DFT results

With DFT-r2SCAN, we obtain for epsilon-FeSi(001) (P2_13) (8.8 Å film) a largest spin moment on one atom of 2.540 μB. Calculations on a neutral Si monovacancy in Ca2Pd2Si (Fdd2) (30-atom cell) with DFT-r2SCAN yield a density of states within about 0.4 eV of the Fermi level of 0.358 states/eV per atom. With PET-OMAD-S (machine-learned potential), we obtain for a Lu substitutional on Y (next to 12 Si) in Y2RhSi3 (P6_3/mmc) (1 in 8) a substitution energy of 0.3 eV. Calculations on Au substituting for Zn (site 1 of 4) in HgZn4S2Te3 (Cm) (1 in 12) with DFT-r2SCAN yield a calculated widest gap near the Fermi level of 0.638 eV and a calculated gap between filled and empty levels of 0.000 eV. Calculations on a Ga substitutional on Sn (14-fold site) in Nb4Sn3 (I4/mmm) (1 in 15) with rev-vdW-DF2 yield a density of states within about 0.4 eV of the Fermi level of 0.587 states/eV per atom. With DFT-HSE06, we obtain for Ba2NH(11-20) (P-3m1) (5.8 Å film) an ionization energy of 2.2 eV. With DFT-r2SCAN, we obtain for neutral interstitial Ga in Ga6SbAs5 (P31m) (36-atom cell, from the pure elements) (remark: doubtful) a formation energy of 2.5 eV. Calculations on a Sb substitutional on Cr in Nb6MoCr (I4/mmm) (1 in 4) with DFT-HSE06 yield a substitution energy of -1.8 eV. With DFT-PBEsol, we obtain for La substituting for Np in NpCo2 (Fd-3m) (25% La) a lattice constant a of 6.892 Å, a mean distance from the doped site to its 16 nearest neighbours of 2.934 Å and a change in volume per atom of 4.140 %. Calculations on a neutral S monovacancy (site 7 of 8) in a sheet of SnTiNb2S8 (36-atom cell) with DFT-PBEsol yield a density of states within about 0.4 eV of the Fermi level of 0.320 states/eV per atom. Calculations on Hf4CuSi (P4/mcc) with v2-sregTM yield a density of states within about 0.4 eV of the Fermi level of 0.950 states/eV per atom. With MS1, we obtain for a sheet of YInI6 (C2) (2 layers) a calculated band gap of 2.2 eV. Calculations on Ga6PAs5 (P-4m2) with DFT-PBEsol yield a lattice constant a of 3.978 Å and a lattice constant c of 16.85 Å. With HISS, we obtain for Sc2CrH6(111) (Fm-3m) (7.5 Å film) an ionization energy of 3.6 eV. Calculations on a 2D sheet of GaSBr (Pmn2_1) (3 layers) with HSE06+D3 yield a calculated smallest direct gap of 3.463 eV. Calculations on Fr2NaInF6(110) (Fm-3m) (9.5 Å film) with HISS yield a calculated band gap of 7.8 eV.